First-principles data

amorphous Si3N4 with 4.3 NH2 and 4.3 NH per nm² versus amorphous SiO2 with 4.1 OH per nm², initial uptake of HfCl4 after the inhibitor bis(dimethylamino)dimethylsilane (100 Pa; a full layer wherever it stays), precursor at 10 Pa
functional: transition-state theory on HSE06-D3(BJ)//r²SCAN+rVV10 (no better than guessing on published processes)
remark: r2SCAN+rVV10 missed its lab check on sticking probabilities; first steps on ideal surfaces, not a film's selectivity; one patch of a glass that a learned potential made; the slab has a lower form; this approach missed its lab check on selectivity; uptake on Si3N4 may be too high; uptake on SiO2 is rough
log10[uptake rate on Si$_{3}$N$_{4}$ / uptake rate on SiO$_{2}$] at 150 °C: 0.0
log10[uptake rate on Si$_{3}$N$_{4}$ / uptake rate on SiO$_{2}$] at 250 °C: 0.2
log10[uptake rate on Si$_{3}$N$_{4}$ / uptake rate on SiO$_{2}$] at 350 °C: 0.7